Calculated properties

[DFT (r2SCAN)] Ba₂AuGe (Cmcm): 44 component of the elastic stiffness tensor in Voigt notation = 7.0 GPa, 55 component of the elastic stiffness tensor in Voigt notation = 31.3 GPa, 66 component of the elastic stiffness tensor in Voigt notation = 11.5 GPa